Computed values

[r2SCAN+rVV10] HfSbSiSe6 (P2_1/c), nonmagnetic calculation: ΔHf = -0.74 eV atom⁻¹
[DFT (r2SCAN)] BaInNb2N5 (P2_12_12_1): ΔHf = -0.91 eV atom⁻¹
[DFT (r2SCAN)] Ge2MoO7 (C2): ΔHf = -1.79 eV atom⁻¹
[DFT (r2SCAN)] AlTiTaN4 (Imma): ΔHf = -1.43 eV atom⁻¹
[r2SCAN+rVV10] PmTaBr8 (P-1): ΔHf = -1.46 eV atom⁻¹
[DFT (r2SCAN)] Mg10Sn3B7 (P-3): ΔHf = 0.02 eV atom⁻¹
[vdW-DF3-opt2] Sb2TeS2 (R3m): ΔHf = -0.23 eV atom⁻¹
[r2SCAN+rVV10] Cr2SnBi4 (P4/mmm): ΔHf = 0.14 eV atom⁻¹
[DFT (r2SCAN)] CaNiN2 (C2/m): ΔHf = -0.52 eV atom⁻¹
[r2SCAN+rVV10] CuHfSnO5 (P2_12_12_1): ΔHf = -2.25 eV atom⁻¹
[r2SCAN+U] DyNiPtO4 (C2): ΔHf = -1.98 eV atom⁻¹
[r2SCAN+U] Mn2GeWO6 (P2_1/c): ΔHf = -1.94 eV atom⁻¹
[HSEsol] Cs2ZnSb2Te5 (P21/m): ΔHf = -0.59 eV atom⁻¹
[DFT (r2SCAN)] Mg3MoO6 (R3): ΔHf = -2.64 eV atom⁻¹
[DFT (r2SCAN)] Ba2Sr(BO3)2 (C2/m): ΔHf = -3.05 eV atom⁻¹
[r2SCAN+rVV10] FeScGeSe5 (Cm): ΔHf = -0.78 eV atom⁻¹
[DFT (r2SCAN)] MnPd2Zn (Pmma): ΔHf = -0.46 eV atom⁻¹
[r2SCAN+rVV10] PmScSiO5 (P21/c): ΔHf = -3.61 eV atom⁻¹
[DFT (r2SCAN)] Mn3IrB (Pm-3m): ΔHf = -0.02 eV atom⁻¹
[r2SCANh] CaCrSb (P4/nmm): ΔHf = -0.80 eV atom⁻¹
[r2SCAN+U] BaYCuFeO5 (P4mm): ΔHf = -2.49 eV atom⁻¹
[r2SCAN+U] CoGaGeO5 (Pnma): ΔHf = -1.70 eV atom⁻¹
[r2SCAN+rVV10] FeBSe3 (R-3): ΔHf = -0.23 eV atom⁻¹
[DFT (r2SCAN)] Sr2AlSbO5 (P2_12_12_1): ΔHf = -2.66 eV atom⁻¹